DFT results

Mo2Al (No. 139) by PBEsol → elastic constant C13 147.3 GPa, elastic constant C33 285.2 GPa, elastic constant C44 83.83 GPa, Drude plasma energy (mean over directions) 4.786 eV, Drude plasma energy (in the basal plane) 4.582 eV, Drude plasma energy (along c) 5.169 eV
BaInPdCd (No. 160) by r²SCAN → lowest optical phonon at the zone centre (negative if imaginary) 62.14 cm⁻¹
Ta2Si (No. 140) by r²SCAN+rVV10 → density of states within about 0.2 eV of the Fermi level 0.497 states/eV per atom
HfPtNiZn (No. 216) by PET-OMat-S (machine-learned potential) → lowest optical phonon at the zone centre (negative if imaginary) 94.96 cm⁻¹
YPd2Al3 (P6/mmm) by HSE06 (remark: doubtful: it includes the strain energy of another functional's geometry) → energy of formation -1.01 eV per atom
MoGaSb (No. 107) by PBEsol → elastic Debye temperature 451.7 K
CaBi2ZrO6 (No. 146) by PBEsol → lowest optical phonon at the zone centre (negative if imaginary) 76.93 cm⁻¹, mean electronic relative permittivity 5.724, long-wavelength refractive index (mean over directions) 2.392, birefringence (extraordinary less ordinary index) -0.079
Ca4SeTe3 (Cmmm), -3% uniaxial strain along [010] by r²SCAN+SOC → theoretical smallest direct gap 1.635 eV
Pd5Hf (No. 65), constrained to the Pd5Zn lattice by HSE06 (remark: without LO-TO splitting) → top optical phonon 229 cm⁻¹
MoPbO2 (No. 12) by HSE06 (remark: doubtful: it includes the strain energy of another functional's geometry) → energy of formation -1.18 eV per atom
Hf4Au4InGa3 (P-43m) by LDA (remark: doubtful: it includes the strain energy of another functional's geometry) → energy of formation -0.53 eV per atom
Zr3ScCd4 (No. 107), constrained to the Zr3ScAu4 lattice by r²SCAN (remark: without LO-TO splitting) → top optical phonon 246 cm⁻¹
GaIn3Sb3As (No. 25) by LDA → theoretical band gap 0.00 eV
Ba3Sb2O8 (No. 166) by PET-OMat-S (machine-learned potential) (remark: without LO-TO splitting) → top optical phonon 749 cm⁻¹
ScGe2SbSeS4 (Cm) by r²SCAN → energy of formation -0.73 eV per atom
hexagonal InFeO3 (P63/mmc) by HSE06 (remark: not the ground state) → lowest optical phonon at the zone centre (negative if imaginary) 80.39 cm⁻¹